Calculations on tetrakis(dimethylamido)hafnium adsorbed on a full inhibitor layer of trimethoxy(phenyl)silane (bound by SiPh(OMe)3 + H* → SiC8H11O2* + CH4O; 2.1 per nm²), less one molecule per cell, on amorphous SiO2 with 4.1 OH per nm² (1.45 nm² cell) with r²SCAN+rVV10 (remark: not checked against measurements; one patch of a glass that a learned potential made; the reference layer relaxed to a lower form; the slab has a lower form) yield an energy change on adsorption of the intact molecule (negative if bound) of -1.01 eV.